First-principles data

* rhombohedral Li4Y3SbSe8 (R-3m, rhombohedral): r2SCAN with spin–orbit coupling valence spin splitting 0.00 meV, valence spin splitting coefficient α 0.00 eV Å, conduction spin splitting 0.00 meV, conduction spin splitting coefficient α 0.00 eV Å
* cubic Sr2BiAlO6 (Fm-3m, cubic): r2SCAN with spin–orbit coupling valence spin splitting 0.00 meV, valence spin splitting coefficient α 0.00 eV Å, conduction spin splitting 0.00 meV, conduction spin splitting coefficient α 0.00 eV Å
* triclinic PbBe2(BO3)2 (P-1, triclinic): r2SCAN with spin–orbit coupling valence spin splitting 0.00 meV, valence spin splitting coefficient α 0.00 eV Å, conduction spin splitting 0.00 meV, conduction spin splitting coefficient α 0.00 eV Å
* monoclinic Pb4O(BO3)(PO4) (P2_1/c, monoclinic): r2SCAN with spin–orbit coupling valence spin splitting 0.00 meV, valence spin splitting coefficient α 0.00 eV Å, conduction spin splitting 0.00 meV, conduction spin splitting coefficient α 0.00 eV Å
* triclinic C8H8Cl3N3O4S2 (P-1, triclinic): r2SCAN with spin–orbit coupling valence spin splitting 0.00 meV, valence spin splitting coefficient α 0.00 eV Å, conduction spin splitting 0.00 meV, conduction spin splitting coefficient α 0.00 eV Å
* triclinic C18H14BrN (P1, triclinic): r2SCAN with spin–orbit coupling valence spin splitting 1 meV, conduction spin splitting 1 meV
* monoclinic KSr2ScCl8 (P2/m, monoclinic): r2SCAN with spin–orbit coupling valence spin splitting 0.00 meV, valence spin splitting coefficient α 0.00 eV Å, conduction spin splitting 0.00 meV, conduction spin splitting coefficient α 0.00 eV Å
* tetragonal PbCuSF (P4/nmm, tetragonal): r2SCAN with spin–orbit coupling valence spin splitting 0.00 meV, valence spin splitting coefficient α 0.00 eV Å, conduction spin splitting 0.00 meV, conduction spin splitting coefficient α 0.00 eV Å